DFT results

Crystal & Symmetry & Method & Arithmetic mean of the Voigt and Reuss shear moduli [GPa] & Young's modulus E in the Hill approximation [GPa] & Elastic stiffness c11 [GPa] & Elastic stiffness c12 [GPa] & Elastic stiffness c13 [GPa] & Elastic stiffness c33 [GPa] \\
\hline
Na₅AgAs₂ & R3̄m & PET-OMat-S+D3(BJ) (machine-learned potential) & 13.43 & 35.09 & 53.33 & 25.84 & 10.06 & 72.61 \\